r2SCAN0 run on RbLiCl2 in Cmcm finished: voltage window width ΔV (vs. Li) = 4.16 V
r2SCAN+U run on Ni3MnO6 in R3 finished: compression modulus = 211 GPa
r²SCAN run on FeGaGe2 in P-3m1 finished: E_f = 0.0 eV per atom
r2SCAN+rVV10 run on AsTeF in P2_1 finished: net spin moment = 0.0 μB/atom
r2SCAN+rVV10 run on rocksalt SnS(210) slab in Fm-3m finished: surface energy per unit area = 0.3 J/m²
GW (G0W0@HSE06) run on In3As4F9 in R-3m, start: HSE06 finished: calculated VBM–CBM gap = 2.3 eV
r2SCAN+rVV10 run on Mg2O(CN2) in P6_3/mmc finished: density = 2.89 g/cc, E_hull (compound itself excluded from the hull) = 37 meV per atom, cohesive energy of the solid = 5.46 eV per atom
r²SCAN run on TiMn8Ir5 in Cmmm finished: V/N = 14 Å³ per atom
r²SCAN run on Fe3Ga5O12 in P-6m2 finished: density = 5.68 g/cc, E_hull (compound itself excluded from the hull) = 106 meV per atom, cohesive energy of the solid = 4.95 eV per atom
r²SCAN run on Ba2V5Sb5 in I4/m finished: density = 5.38 g/cc, E_hull (compound itself excluded from the hull) = 155 meV per atom, cohesive energy of the solid = 3.79 eV per atom, N(EF) = 0.45 per eV per atom
r2SCAN+rVV10 run on La2MgPtSe5 in Cc finished: net spin moment = 0.0 μB/atom
r2SCAN+rVV10 run on La2FeTe4 in I-4m2 finished: E_f = -1.3 eV per atom
an optimally tuned hybrid (PBE-based) run on SiO2 in I-42d finished: offset of the lowest direct gap above the band gap, calculated with the optimally tuned hybrid = 0.06 eV, tuned fraction of short-range exact exchange = 39.8 %, spread of the Wannier function used for tuning = 1.23 Å²
r2SCAN+rVV10 run on Ag5SbPON in P1 finished: density = 7.98 g/cc, E_hull (compound itself excluded from the hull) = 82 meV per atom, cohesive energy of the solid = 3.67 eV per atom, N(EF) = 0.24 per eV per atom
r²SCAN run on Co4Ge in I4/m finished: density = 8.99 g/cc, E_hull (compound itself excluded from the hull) = 81 meV per atom, cohesive energy of the solid = 4.52 eV per atom, N(EF) = 0.77 per eV per atom
r²SCAN run on MgGeO3 in P2_1/m finished: E_f = -2.1 eV per atom; vs observed: MgGeO3 (phase not stated): formation enthalpy = -1208.3 kJ/mol (298 K)
r2SCAN+rVV10 run on CdIn2GeAs4 in I-42m finished: net spin moment = 0.0 μB/atom
r2SCAN+U+rVV10 run on ZrSnGeO6 in P4_2nm finished: E_f = -2.5 eV per atom
r2SCAN+U run on RbFeO2 in Pna2_1 finished: elastic shear modulus = 21 GPa, elastic modulus = 55 GPa
r²SCAN run on Fe3Ge in Pm-3m, (221) surface finished: surface energy per unit area = 2.0 J/m²
r²SCAN run on Co2Rh in P6_3/mmc finished: maximum atomic magnetic moment μ_max = 2.11 μB, saturation magnetisation μ_0M_s = 1.58 T, magnitude of the spin polarisation P at the Fermi energy = 72 %, energy change from FM to the most stable non-FM ordering = 226 meV per magnetic atom
r2SCAN+U run on Ba3Mo2O7 in I4/mmm finished: maximum atomic magnetic moment μ_max = 1.04 μB, saturation magnetisation μ_0M_s = 0.00 T, energy change from FM to the most stable non-FM ordering = -108 meV per magnetic atom
r²SCAN run on RbPaN2 in R-3m finished: net spin moment = 0.0 μB/atom
r2SCAN+rVV10 run on Mo2S5 in P1 finished: calculated VBM–CBM gap = 1.1 eV